Relaxed structures from a DFT study of Ge on Rh's site at the 1/2⟨110⟩ edge dislocation in Rh (Fm-3m)

They can include metastable forms and reference structures, such as a clean host or a free molecule. Learned potentials proposed many of the starting structures, and made any amorphous part.

The defect in the dipole's cell (GeRh743), relaxed in PBEsol with the first 502 atoms held:
744
Lattice="41.6992 0 0 0.0692 26.1953 2.3156 0 0 9.2623" pbc="T T T"
Rh 16.78 1.034 0.742
Rh 36.153 1.019 0.745
Rh 14 1.176 0.719
Rh 38.925 1.153 0.724
Rh 0.006 1.285 0.7
Rh 11.214 1.309 0.691
Rh 2.791 1.379 0.671
Rh 5.601 1.407 0.656
Rh 8.422 1.389 0.664
Rh 22.491 7.32 0.716
Rh 25.157 7.276 0.715
Rh 27.825 7.275 0.715
Rh 30.493 7.317 0.715
Rh 19.832 7.403 0.717
Rh 33.156 7.396 0.716
Rh 17.188 7.516 0.725
Rh 35.806 7.503 0.72
Rh 38.43 7.634 0.739
Rh 30.628 0.792 0.788
Rh 33.389 0.894 0.767
Rh 14.578 7.658 0.751
Rh 12.017 7.824 0.811
Rh 41.007 7.792 0.788
Rh 1.848 7.905 0.868
Rh 4.384 7.889 0.949
Rh 9.481 7.899 0.9
Rh 6.939 7.875 0.963
Rh 7.033 3.547 1.344
Rh 12.718 3.399 1.441
Rh 1.308 3.503 1.411
Rh 9.903 3.521 1.391
Rh 4.162 3.551 1.354
Rh 23.738 2.932 1.529
Rh 26.478 2.904 1.532
Rh 29.216 2.93 1.529
Rh 20.998 3.008 1.517
Rh 31.953 3.004 1.519
Rh 18.252 3.119 1.499
Rh 34.696 3.109 1.502
Rh 37.447 3.234 1.481
Rh 15.493 3.253 1.474
Rh 40.213 3.371 1.452
Rh 31.776 9.541 1.483
Rh 34.407 9.638 1.492
Rh 15.987 9.783 1.515
Rh 37.022 9.764 1.509
Rh 13.395 9.936 1.548
Rh 39.62 9.91 1.537
Rh 36.844 16.389 1.54
Rh 0.509 10.043 1.577
Rh 3.093 10.103 1.615
Rh 5.663 10.103 1.632
Rh 8.229 10.099 1.623
Rh 10.809 10.058 1.59
Rh 39.457 16.518 1.558
Rh 0.388 16.619 1.567
Rh 10.941 16.633 1.568
Rh 3.026 16.684 1.574
Rh 5.665 16.708 1.577
Rh 8.304 16.691 1.575
Rh 5.607 5.671 1.94
Rh 2.731 5.662 2.002
Rh 8.459 5.662 1.965
Rh 11.401 5.601 2.108
Rh 16.992 5.339 2.244
Rh 35.967 5.327 2.25
Rh 14.24 5.472 2.208
Rh 38.702 5.452 2.223
Rh 41.498 5.583 2.156
Rh 7.062 25.436 2.25
Rh 22.426 5.138 2.272
Rh 25.132 5.09 2.277
Rh 27.836 5.09 2.277
Rh 30.541 5.136 2.273
Rh 19.714 5.225 2.262
Rh 33.25 5.219 2.264
Rh 33.052 11.78 2.257
Rh 35.662 11.901 2.276
Rh 38.263 12.043 2.299
Rh 14.754 12.065 2.305
Rh 12.157 12.201 2.336
Rh 40.862 12.181 2.328
Rh 35.438 18.519 2.309
Rh 38.056 18.652 2.33
Rh 1.667 18.846 2.336
Rh 12.33 18.779 2.334
Rh 40.704 18.763 2.335
Rh 4.334 18.893 2.336
Rh 7.002 18.897 2.336
Rh 9.669 18.858 2.336
Rh 34.92 25 2.33
Rh 37.693 25.135 2.309
Rh 15.367 25.154 2.306
Rh 12.598 25.284 2.283
Rh 40.458 25.262 2.287
Rh 1.52 25.368 2.266
Rh 4.286 25.429 2.251
Rh 9.834 25.385 2.261
Rh 1.765 12.274 2.36
Rh 4.365 12.309 2.383
Rh 6.959 12.308 2.386
Rh 9.555 12.281 2.368
Rh 15.391 1.105 3.046
Rh 37.538 1.086 3.05
Rh 12.607 1.247 3.021
Rh 40.314 1.221 3.028
Rh 1.398 1.339 3
Rh 4.191 1.401 2.976
Rh 7.014 1.404 2.972
Rh 9.82 1.358 2.991
Rh 23.824 7.293 3.031
Rh 26.491 7.27 3.03
Rh 29.16 7.291 3.031
Rh 21.16 7.357 3.032
Rh 31.826 7.352 3.031
Rh 34.484 7.447 3.033
Rh 18.507 7.456 3.035
Rh 15.878 7.583 3.05
Rh 37.122 7.566 3.042
Rh 34.305 14.039 3.05
Rh 32.009 0.839 3.093
Rh 34.77 0.955 3.071
Rh 13.291 7.742 3.093
Rh 39.725 7.71 3.074
Rh 0.58 7.864 3.14
Rh 36.904 14.182 3.078
Rh 13.514 14.338 3.102
Rh 39.507 14.319 3.099
Rh 0.423 14.427 3.116
Rh 10.9 14.44 3.12
Rh 3.044 14.491 3.131
Rh 5.663 14.512 3.139
Rh 8.281 14.496 3.134
Rh 36.52 20.767 3.131
Rh 39.245 20.887 3.111
Rh 0.26 20.987 3.099
Rh 11.084 21.003 3.098
Rh 2.967 21.057 3.092
Rh 5.671 21.086 3.089
Rh 8.376 21.067 3.091
Rh 3.115 7.908 3.229
Rh 10.748 7.88 3.169
Rh 5.66 7.875 3.282
Rh 8.213 7.888 3.255
Rh 2.727 3.541 3.696
Rh 5.598 3.55 3.658
Rh 8.47 3.543 3.677
Rh 11.318 3.47 3.736
Rh 25.108 2.911 3.847
Rh 27.847 2.91 3.847
Rh 22.369 2.965 3.84
Rh 30.584 2.962 3.841
Rh 19.627 3.06 3.824
Rh 33.324 3.054 3.827
Rh 16.875 3.184 3.803
Rh 36.07 3.17 3.808
Rh 14.108 3.325 3.774
Rh 38.828 3.302 3.783
Rh 41.604 3.441 3.75
Rh 30.457 9.506 3.795
Rh 33.093 9.586 3.803
Rh 17.29 9.713 3.82
Rh 35.717 9.698 3.815
Rh 38.323 9.835 3.837
Rh 14.689 9.859 3.846
Rh 35.545 16.317 3.842
Rh 1.567 23.199 3.843
Rh 9.782 23.215 3.841
Rh 4.304 23.256 3.836
Rh 7.043 23.263 3.835
Rh 12.102 10.006 3.884
Rh 40.914 9.983 3.872
Rh 1.802 10.084 3.913
Rh 4.38 10.106 3.942
Rh 6.945 10.101 3.946
Rh 9.517 10.087 3.924
Rh 38.149 16.457 3.866
Rh 12.256 16.589 3.879
Rh 40.77 16.573 3.879
Rh 1.706 16.656 3.886
Rh 4.346 16.701 3.892
Rh 6.985 16.704 3.892
Rh 9.623 16.667 3.887
Rh 35.018 22.852 3.903
Rh 37.778 22.985 3.877
Rh 12.524 23.124 3.856
Rh 40.526 23.104 3.858
Rh 9.921 5.642 4.338
Rh 4.181 5.672 4.271
Rh 7.027 5.668 4.258
Rh 1.252 5.631 4.398
Rh 15.623 5.404 4.545
Rh 12.839 5.542 4.488
Rh 40.089 5.519 4.515
Rh 23.779 5.109 4.591
Rh 26.484 5.084 4.593
Rh 29.188 5.107 4.591
Rh 21.071 5.178 4.583
Rh 31.895 5.173 4.585
Rh 18.355 5.279 4.57
Rh 34.607 5.27 4.573
Rh 37.33 5.388 4.554
Rh 34.359 11.836 4.581
Rh 36.964 11.971 4.602
Rh 13.456 12.138 4.636
Rh 39.562 12.115 4.629
Rh 36.742 18.589 4.638
Rh 39.378 18.711 4.65
Rh 36.308 25.068 4.635
Rh 13.981 25.221 4.61
Rh 39.076 25.2 4.614
Rh 0.14 25.319 4.592
Rh 11.216 25.34 4.587
Rh 2.901 25.405 4.573
Rh 5.673 25.44 4.565
Rh 8.449 25.417 4.569
Rh 0.464 12.235 4.659
Rh 10.856 12.248 4.668
Rh 3.066 12.298 4.689
Rh 5.662 12.311 4.703
Rh 8.256 12.3 4.695
Rh 0.334 18.808 4.651
Rh 11.001 18.823 4.651
Rh 3 18.874 4.652
Rh 5.669 18.9 4.652
Rh 8.336 18.883 4.652
Rh 33.53 24.933 4.658
Rh 0.006 1.285 5.331
Rh 11.214 1.309 5.322
Rh 2.791 1.379 5.302
Rh 5.601 1.407 5.287
Rh 8.422 1.389 5.295
Rh 22.491 7.32 5.347
Rh 25.157 7.276 5.346
Rh 27.825 7.275 5.346
Rh 30.493 7.317 5.347
Rh 19.832 7.403 5.348
Rh 33.156 7.396 5.347
Rh 30.628 0.792 5.419
Rh 33.389 0.894 5.398
Rh 16.78 1.034 5.373
Rh 36.153 1.019 5.376
Rh 14 1.176 5.35
Rh 38.925 1.153 5.355
Rh 17.188 7.516 5.356
Rh 35.806 7.503 5.351
Rh 38.43 7.634 5.37
Rh 14.578 7.658 5.382
Rh 12.017 7.824 5.443
Rh 41.007 7.792 5.419
Rh 35.604 14.11 5.38
Rh 38.204 14.253 5.405
Rh 12.208 14.394 5.427
Rh 40.813 14.378 5.423
Rh 1.733 14.465 5.44
Rh 9.59 14.474 5.443
Rh 37.885 20.829 5.435
Rh 40.603 20.94 5.42
Rh 1.614 21.026 5.41
Rh 9.729 21.04 5.409
Rh 12.44 20.958 5.419
Rh 4.32 21.077 5.406
Rh 7.023 21.083 5.405
Rh 1.848 7.905 5.5
Rh 9.481 7.899 5.531
Rh 4.354 14.506 5.452
Rh 6.972 14.509 5.454
Rh 35.145 20.702 5.464
Rh 4.384 7.889 5.58
Rh 6.939 7.875 5.594
Rh 1.308 3.503 6.042
Rh 7.033 3.547 5.975
Rh 9.903 3.521 6.022
Rh 4.162 3.551 5.985
Rh 20.998 3.008 6.148
Rh 18.252 3.119 6.13
Rh 34.696 3.109 6.133
Rh 37.447 3.234 6.112
Rh 15.493 3.252 6.105
Rh 12.718 3.399 6.072
Rh 40.213 3.371 6.083
Rh 31.776 9.541 6.114
Rh 34.407 9.638 6.123
Rh 15.987 9.783 6.147
Rh 37.022 9.764 6.14
Rh 5.673 23.266 6.15
Rh 23.738 2.932 6.16
Rh 26.478 2.904 6.163
Rh 29.216 2.93 6.161
Rh 31.953 3.004 6.15
Rh 13.395 9.936 6.179
Rh 39.62 9.91 6.169
Rh 0.509 10.043 6.208
Rh 3.093 10.103 6.246
Rh 10.809 10.058 6.221
Rh 36.844 16.389 6.171
Rh 39.457 16.518 6.189
Rh 0.388 16.619 6.198
Rh 10.941 16.633 6.199
Rh 3.026 16.684 6.205
Rh 5.665 16.708 6.208
Rh 8.304 16.691 6.206
Rh 36.4 22.92 6.205
Rh 39.153 23.047 6.183
Rh 13.897 23.066 6.181
Rh 0.198 23.155 6.166
Rh 2.935 23.233 6.154
Rh 8.413 23.245 6.153
Rh 11.152 23.174 6.163
Rh 5.663 10.103 6.263
Rh 8.229 10.099 6.254
Rh 2.731 5.662 6.633
Rh 5.607 5.671 6.571
Rh 8.459 5.662 6.597
Rh 11.401 5.601 6.739
Rh 14.24 5.472 6.839
Rh 41.498 5.583 6.787
Rh 22.426 5.138 6.903
Rh 25.132 5.09 6.908
Rh 27.836 5.09 6.908
Rh 30.541 5.136 6.904
Rh 19.714 5.225 6.893
Rh 33.25 5.219 6.895
Rh 16.992 5.339 6.875
Rh 35.967 5.327 6.881
Rh 38.702 5.452 6.854
Rh 33.052 11.78 6.888
Rh 35.662 11.901 6.907
Rh 38.263 12.043 6.93
Rh 14.754 12.065 6.936
Rh 35.438 18.519 6.94
Rh 37.693 25.135 6.94
Rh 15.367 25.154 6.937
Rh 12.598 25.284 6.914
Rh 40.458 25.262 6.919
Rh 1.52 25.368 6.897
Rh 4.286 25.429 6.883
Rh 7.062 25.436 6.881
Rh 9.834 25.385 6.892
Rh 12.157 12.201 6.967
Rh 40.862 12.181 6.959
Rh 1.765 12.274 6.991
Rh 4.365 12.309 7.014
Rh 6.959 12.308 7.017
Rh 9.555 12.281 6.999
Rh 38.056 18.652 6.961
Rh 1.667 18.846 6.967
Rh 12.33 18.779 6.965
Rh 40.704 18.763 6.967
Rh 4.334 18.893 6.967
Rh 7.002 18.897 6.967
Rh 9.669 18.858 6.967
Rh 34.92 25 6.961
Rh 1.398 1.339 7.631
Rh 4.191 1.401 7.607
Rh 7.014 1.404 7.603
Rh 9.82 1.358 7.622
Rh 32.009 0.839 7.724
Rh 34.77 0.955 7.702
Rh 15.391 1.105 7.677
Rh 37.538 1.086 7.681
Rh 12.607 1.247 7.652
Rh 40.314 1.221 7.659
Rh 23.824 7.293 7.662
Rh 26.491 7.27 7.661
Rh 29.16 7.291 7.662
Rh 21.16 7.357 7.663
Rh 31.826 7.352 7.662
Rh 34.484 7.447 7.663
Rh 18.507 7.456 7.666
Rh 15.878 7.583 7.681
Rh 37.122 7.566 7.673
Rh 13.291 7.742 7.723
Rh 39.725 7.71 7.705
Rh 34.305 14.039 7.682
Rh 36.904 14.182 7.709
Rh 13.514 14.338 7.733
Rh 39.507 14.319 7.73
Rh 0.423 14.427 7.747
Rh 39.245 20.887 7.742
Rh 0.26 20.987 7.73
Rh 11.084 21.003 7.729
Rh 2.967 21.057 7.723
Rh 5.671 21.086 7.721
Rh 8.376 21.067 7.722
Rh 0.58 7.864 7.771
Rh 10.748 7.88 7.8
Rh 10.9 14.44 7.751
Rh 3.044 14.491 7.762
Rh 5.663 14.512 7.77
Rh 8.281 14.496 7.765
Rh 36.52 20.767 7.763
Rh 3.115 7.909 7.86
Rh 5.66 7.875 7.913
Rh 8.213 7.888 7.885
Rh 2.727 3.541 8.327
Rh 5.598 3.55 8.288
Rh 8.47 3.543 8.308
Rh 16.874 3.183 8.434
Rh 36.07 3.17 8.439
Rh 14.108 3.325 8.405
Rh 38.828 3.302 8.414
Rh 41.604 3.441 8.381
Rh 11.318 3.469 8.366
Rh 30.457 9.506 8.426
Rh 33.093 9.586 8.434
Rh 35.717 9.698 8.446
Rh 25.108 2.911 8.478
Rh 27.847 2.91 8.478
Rh 22.369 2.965 8.471
Rh 30.584 2.962 8.472
Rh 19.627 3.06 8.455
Rh 33.324 3.054 8.457
Rh 17.29 9.713 8.451
Rh 38.323 9.835 8.468
Rh 14.689 9.859 8.477
Rh 12.102 10.006 8.515
Rh 40.914 9.983 8.503
Rh 1.802 10.084 8.544
Rh 35.545 16.317 8.473
Rh 38.149 16.457 8.497
Rh 12.256 16.589 8.51
Rh 40.77 16.573 8.51
Rh 1.706 16.656 8.517
Rh 4.346 16.701 8.523
Rh 6.985 16.704 8.523
Rh 9.623 16.667 8.518
Rh 35.018 22.852 8.534
Rh 37.778 22.985 8.508
Rh 12.524 23.124 8.487
Rh 40.526 23.104 8.489
Rh 1.567 23.199 8.474
Rh 9.782 23.215 8.472
Rh 4.304 23.256 8.467
Rh 7.043 23.263 8.466
Rh 4.38 10.106 8.573
Rh 6.945 10.101 8.577
Rh 9.517 10.087 8.555
Rh 4.181 5.672 8.902
Rh 7.027 5.668 8.889
Rh 1.251 5.631 9.029
Rh 9.921 5.642 8.969
Rh 12.839 5.542 9.119
Rh 40.089 5.519 9.145
Rh 23.779 5.109 9.221
Rh 26.484 5.084 9.224
Rh 29.188 5.107 9.222
Rh 21.071 5.178 9.214
Rh 31.895 5.173 9.216
Rh 18.355 5.279 9.201
Rh 34.607 5.27 9.204
Rh 15.623 5.404 9.176
Rh 37.33 5.388 9.185
Rh 34.359 11.836 9.212
Rh 36.964 11.971 9.233
Rh 13.981 25.221 9.241
Rh 39.076 25.2 9.245
Rh 0.14 25.319 9.223
Rh 11.216 25.34 9.218
Rh 2.901 25.405 9.204
Rh 5.673 25.44 9.196
Rh 8.449 25.417 9.2
Rh 13.456 12.138 9.266
Rh 39.562 12.115 9.259
Rh 0.464 12.235 9.29
Rh 10.856 12.248 9.299
Rh 3.066 12.298 9.32
Rh 5.662 12.311 9.334
Rh 8.256 12.3 9.326
Rh 36.742 18.589 9.269
Rh 39.378 18.711 9.28
Rh 0.334 18.808 9.282
Rh 11.001 18.823 9.282
Rh 3 18.874 9.282
Rh 5.669 18.9 9.283
Rh 8.336 18.883 9.282
Rh 33.53 24.933 9.288
Rh 36.308 25.068 9.266
Rh 35.604 14.11 10.011
Rh 38.204 14.253 10.035
Rh 1.614 21.026 10.041
Rh 9.729 21.04 10.04
Rh 12.44 20.958 10.05
Rh 4.32 21.078 10.036
Rh 7.023 21.083 10.036
Rh 12.208 14.394 10.057
Rh 40.813 14.378 10.054
Rh 1.733 14.465 10.071
Rh 4.354 14.506 10.083
Rh 6.972 14.509 10.085
Rh 9.59 14.474 10.074
Rh 35.145 20.702 10.095
Rh 37.885 20.829 10.066
Rh 40.603 20.94 10.051
Rh 36.4 22.92 10.836
Rh 39.153 23.047 10.813
Rh 13.897 23.066 10.812
Rh 0.198 23.155 10.796
Rh 2.935 23.233 10.785
Rh 8.413 23.245 10.784
Rh 11.152 23.174 10.794
Rh 5.673 23.266 10.781
Rh 25.082 0.735 0.796
Rh 27.854 0.731 0.796
Rh 22.313 0.796 0.783
Rh 19.551 0.901 0.762
Rh 26.505 16.061 1.426
Rh 29.076 16.07 1.431
Rh 21.223 9.545 1.487
Rh 23.86 9.482 1.479
Rh 26.499 9.46 1.475
Rh 29.139 9.481 1.477
Rh 18.596 9.649 1.497
Rh 21.365 16.114 1.483
Rh 23.941 16.053 1.454
Rh 31.66 16.116 1.469
Rh 34.248 16.244 1.509
Rh 18.782 16.263 1.516
Rh 16.186 16.409 1.545
Rh 13.572 16.536 1.559
Rh 25.214 18.297 2.064
Rh 27.779 18.285 2.092
Rh 22.574 11.696 2.246
Rh 25.196 11.657 2.232
Rh 27.814 11.66 2.231
Rh 30.433 11.698 2.242
Rh 22.685 18.217 2.248
Rh 30.326 18.263 2.168
Rh 19.958 11.788 2.262
Rh 17.352 11.919 2.282
Rh 20.174 18.377 2.271
Rh 32.865 18.359 2.253
Rh 17.601 18.536 2.319
Rh 14.98 18.67 2.332
Rh 20.93 24.876 2.347
Rh 18.141 25.017 2.327
Rh 26.525 24.75 2.384
Rh 23.717 24.779 2.377
Rh 29.352 24.785 2.381
Rh 32.139 24.872 2.354
Rh 21.313 13.926 3.029
Rh 23.914 13.854 3.005
Rh 26.508 13.855 2.984
Rh 29.104 13.868 2.991
Rh 31.705 13.924 3.019
Rh 26.47 0.728 3.114
Rh 20.932 0.845 3.089
Rh 23.697 0.758 3.107
Rh 29.243 0.756 3.108
Rh 18.165 0.967 3.067
Rh 18.715 14.055 3.058
Rh 16.119 14.203 3.083
Rh 16.518 20.786 3.13
Rh 13.796 20.905 3.11
Rh 33.753 20.635 3.174
Rh 19.28 20.65 3.17
Rh 22.165 20.531 3.287
Rh 30.872 20.531 3.303
Rh 25.082 20.495 3.398
Rh 27.96 20.5 3.404
Rh 25.233 16.062 3.748
Rh 27.795 16.063 3.74
Rh 22.541 9.507 3.799
Rh 25.179 9.465 3.792
Rh 27.819 9.465 3.791
Rh 19.908 9.593 3.807
Rh 22.657 16.069 3.789
Rh 30.369 16.08 3.765
Rh 20.073 16.184 3.818
Rh 32.955 16.172 3.805
Rh 17.486 16.336 3.85
Rh 14.881 16.475 3.869
Rh 20.813 22.723 3.928
Rh 32.238 22.714 3.935
Rh 18.03 22.869 3.899
Rh 15.271 23.005 3.875
Rh 23.645 22.622 3.982
Rh 26.522 22.612 4.006
Rh 29.409 22.625 3.989
Rh 26.52 18.299 4.385
Rh 29.066 18.267 4.435
Rh 26.506 11.654 4.545
Rh 23.976 18.258 4.457
Rh 31.598 18.293 4.529
Rh 21.266 11.737 4.57
Rh 23.886 11.675 4.553
Rh 29.123 11.674 4.551
Rh 31.743 11.733 4.565
Rh 18.654 11.851 4.588
Rh 16.053 11.992 4.609
Rh 21.443 18.304 4.557
Rh 34.146 18.441 4.601
Rh 18.894 18.459 4.618
Rh 16.296 18.607 4.642
Rh 13.658 18.728 4.65
Rh 16.752 25.087 4.632
Rh 22.32 24.824 4.677
Rh 25.121 24.761 4.701
Rh 27.942 24.761 4.7
Rh 30.746 24.82 4.683
Rh 19.535 24.945 4.652
Rh 22.613 13.887 5.333
Rh 25.214 13.854 5.306
Rh 27.807 13.859 5.299
Rh 30.404 13.889 5.32
Rh 25.081 0.736 5.428
Rh 27.859 0.737 5.429
Rh 22.314 0.796 5.415
Rh 19.549 0.904 5.394
Rh 20.013 13.988 5.359
Rh 33.007 13.975 5.35
Rh 17.418 14.132 5.388
Rh 14.819 14.275 5.409
Rh 15.157 20.848 5.435
Rh 20.685 20.589 5.524
Rh 32.336 20.574 5.539
Rh 17.892 20.721 5.462
Rh 23.655 20.508 5.689
Rh 26.528 20.504 5.722
Rh 29.391 20.505 5.691
Rh 21.222 9.545 6.118
Rh 23.86 9.482 6.109
Rh 26.5 9.46 6.106
Rh 29.137 9.483 6.109
Rh 18.597 9.652 6.128
Rh 21.368 16.123 6.119
Rh 23.95 16.059 6.072
Rh 26.518 16.06 6.058
Rh 29.081 16.067 6.066
Rh 31.662 16.115 6.1
Rh 34.249 16.243 6.14
Rh 18.788 16.265 6.155
Rh 16.189 16.41 6.177
Rh 13.572 16.536 6.191
Rh 19.417 22.8 6.229
Rh 33.632 22.782 6.233
Rh 16.649 22.939 6.202
Rh 25.092 22.62 6.323
Rh 27.968 22.621 6.323
Rh 22.221 22.66 6.266
Rh 30.832 22.655 6.275
Rh 25.255 18.294 6.694
Rh 27.792 18.288 6.718
Rh 22.74 18.26 6.831
Rh 30.332 18.264 6.797
Rh 22.576 11.693 6.878
Rh 25.195 11.656 6.863
Rh 27.812 11.665 6.863
Rh 30.433 11.699 6.873
Rh 19.96 11.794 6.896
Rh 17.353 11.921 6.913
Rh 20.202 18.385 6.91
Rh 32.868 18.36 6.884
Rh 17.61 18.538 6.946
Rh 14.984 18.671 6.963
Rh 23.714 24.783 7.006
Rh 26.533 24.762 7.021
Rh 29.35 24.784 7.009
Rh 20.926 24.882 6.98
Rh 32.139 24.871 6.984
Rh 18.141 25.017 6.958
Rh 26.512 13.848 7.614
Rh 23.917 13.867 7.63
Rh 29.104 13.87 7.623
Rh 26.467 0.726 7.744
Rh 20.933 0.845 7.72
Rh 23.697 0.757 7.739
Rh 29.244 0.757 7.741
Rh 18.164 0.969 7.699
Rh 21.311 13.921 7.657
Rh 31.705 13.925 7.65
Rh 18.716 14.059 7.69
Rh 16.12 14.204 7.714
Rh 13.795 20.905 7.741
Rh 33.753 20.636 7.805
Rh 19.28 20.653 7.802
Rh 16.52 20.786 7.762
Rh 22.1 20.548 7.884
Rh 30.869 20.532 7.933
Rh 25.133 20.51 8.032
Rh 27.947 20.502 8.037
Rh 22.54 9.507 8.43
Rh 25.179 9.466 8.423
Rh 27.819 9.465 8.422
Rh 19.907 9.593 8.437
Rh 22.659 16.054 8.412
Rh 25.223 16.062 8.378
Rh 27.79 16.069 8.371
Rh 30.368 16.08 8.396
Rh 32.954 16.174 8.437
Rh 20.084 16.197 8.451
Rh 17.49 16.338 8.481
Rh 14.883 16.477 8.5
Rh 18.031 22.871 8.531
Rh 15.271 23.005 8.506
Rh 23.639 22.607 8.61
Rh 29.405 22.627 8.617
Rh 20.81 22.734 8.566
Rh 32.238 22.714 8.566
Rh 26.54 22.631 8.655
Ge 23.998 18.286 9.049
Rh 26.487 18.3 9.028
Rh 29.055 18.27 9.068
Rh 21.265 11.735 9.202
Rh 23.885 11.676 9.185
Rh 26.504 11.653 9.177
Rh 29.123 11.675 9.183
Rh 31.743 11.733 9.196
Rh 18.652 11.849 9.219
Rh 16.052 11.991 9.24
Rh 21.526 18.319 9.204
Rh 31.587 18.295 9.159
Rh 34.142 18.442 9.232
Rh 18.917 18.465 9.246
Rh 16.311 18.607 9.273
Rh 13.664 18.728 9.281
Rh 22.322 24.822 9.31
Rh 25.112 24.758 9.329
Rh 27.949 24.769 9.335
Rh 30.746 24.82 9.313
Rh 19.531 24.95 9.285
Rh 16.752 25.087 9.263
Rh 25.212 13.855 9.936
Rh 27.804 13.86 9.93
Rh 22.614 13.885 9.96
Rh 30.403 13.891 9.951
Rh 20.014 13.986 9.988
Rh 33.006 13.975 9.982
Rh 17.418 14.13 10.018
Rh 14.819 14.274 10.04
Rh 17.893 20.72 10.092
Rh 15.157 20.846 10.065
Rh 20.674 20.59 10.162
Rh 32.336 20.573 10.169
Rh 23.6 20.436 10.275
Rh 29.401 20.507 10.319
Rh 26.543 20.509 10.367
Rh 16.649 22.939 10.833
Rh 25.062 22.598 10.938
Rh 22.224 22.65 10.897
Rh 30.832 22.657 10.905
Rh 19.415 22.799 10.863
Rh 33.632 22.782 10.864
Rh 27.98 22.621 10.958
